r2SCAN+rVV10 gives the (100) surface of CaPdMnGe2 (space group I-4m2) (8.3 Å film) a density of electronic states g(E) within roughly 0.2 eV on either side of the Fermi level of 0.528 states/eV per atom and a highest spin magnetic moment among all atomic sites of 3.956 Bohr magnetons.